DFT results

DFT (r2SCAN) run on MnPt₅ (#65), (010) plane strained biaxially by -1% finished: lowest optical phonon at the zone centre (negative if imaginary) = 92.12 cm⁻¹
PET-MAD-S 1.6+D3(BJ) (machine-learned potential) run on Rb4AlGa3Si2Ge2 (Imm2), +1.6% uniaxial strain along [001] finished: lowest optical phonon at the zone centre (negative if imaginary) = 48.55 cm⁻¹